DFT results

| Compound | Symmetry | System | Functional | Remark | Surface energy per unit area [J/m2] |
|---|---|---|---|---|---|
| Ca3Ag2Zn | Cmmm | (100) surface, 5.1 Å film | DFT (PBEsol) | - | 0.65 |
| Ti3PN | Cmcm, no. 63 | (110) facet, 6.0 Å thick film | DFT (PBEsol) | - | 2.56 |
| Ba2N2At | C2/c, no. 15 | (010) facet, 6.6 Å thick film | PET-MAD-S 1.6 (machine-learned potential) | - | 0.43 |
| ordered Cd0.25Zn0.75Te | Cm, no. 8 | (010) facet, 8.7 Å thick film | hybrid DFT (HSE06) | - | 0.24 |
| RuNi4Ga5 | P4/mmm, no. 123 | (110) facet, 8.3 Å thick film | DFT (r2SCAN) | - | 1.30 |
| ordered HgSe0.5Te0.5 | Pmn21, no. 31 | (100) facet, 4.5 Å thick film | mBEEF | - | 0.07 |
| AgInTe2 (silver indium telluride) | Pna21, no. 33 | (010) facet, 13.6 Å thick film | DFT (PBEsol) | - | 0.25 |
| ordered Mg0.6Zn0.4 | Immm, no. 71 | (100) facet, 8.8 Å thick film | PET-OMat-S (machine-learned potential) | - | 0.74 |
| BaCoTe2O8 | C2/m, no. 12 | (100) facet, 8.5 Å thick film | DFT (r2SCAN) | - | 0.39 |
| Ba2LaRh | P4/nmm, no. 129 | (101) facet, 4.0 Å thick film | SOGGA | doubtful: it includes the strain energy of another functional's geometry | 0.61 |
| AgZn4 | I4/mmm, no. 139 | (001) facet, 9.6 Å thick film | vdW-DF | doubtful: it includes the strain energy of another functional's geometry | 1.43 |
| Sn2GeSe3 | P3m1, no. 156 | (11-20) facet, 4.1 Å thick film | HISS | doubtful: it includes the strain energy of another functional's geometry | 0.11 |
| tetragonal silver tantalate | - | (101) facet, 8.0 Å thick film | DFT (r2SCAN) | - | 0.98 |
| Pd4Cu | I4/mmm | (110) surface, 3.9 Å film | PET-OMat-S (machine-learned potential) | - | 1.51 |
| Sc3Mn2PdGe3 | Amm2 | (010) surface, 16.9 Å film | DFT (PBEsol) | not the ground state | 2.07 |
| HfZr2Cu | P4/mmm, no. 123 | (110) facet, 8.9 Å thick film | r²SCAN+D3(BJ)-ATM+SOC | doubtful: it includes the strain energy of another functional's geometry | 1.99 |
| Mg2Au2Ag | P4/mbm | (100) surface, 11.2 Å film | hybrid DFT (HSE06) | doubtful: it includes the strain energy of another functional's geometry | 1.10 |
| B19 TiPt | Pmma, no. 51 | (110) facet, 8.2 Å thick film | EAM (force field) | - | 1.97 |
| La2Ir | P-3m1 | (10-10) surface, 14.6 Å film | rev-vdW-DF2 | doubtful: it includes the strain energy of another functional's geometry | 1.00 |
| NbWMo2 | Immm | (100) surface, 11.1 Å film | HISS | doubtful: it includes the strain energy of another functional's geometry | 3.98 |
| SbP5 | P21/m, no. 11 | (001) facet, 10.8 Å thick film | r²SCAN+SOC | doubtful: it includes the strain energy of another functional's geometry | 0.36 |
| Ti2WAl | P4/mmm, no. 123 | (110) facet, 6.8 Å thick film | optB88-vdW | doubtful: it includes the strain energy of another functional's geometry | 2.33 |
| SmRuGe | P4/nmm | (100) surface, 6.4 Å film | DFT (PBEsol) | - | 1.37 |
| Sc5Ag4In | P4/mmm, no. 123 | (110) facet, 9.6 Å thick film | DFT (PBEsol) | - | 1.27 |